First-principles data

* H-capped silicon (100)-(2×1) surface, one H on each atom of the dimers, reaction Si-H* + Hf(NEtMe)4 → Si-Hf(NEtMe)3* + HNEtMe (Hf(NEtMe)4 = tetrakis(ethylmethylamido)hafnium), slab cell with a surface area of 1.18 nm²: r2SCAN+rVV10 length of the new Hf-Si bond in the product 2.78 angstrom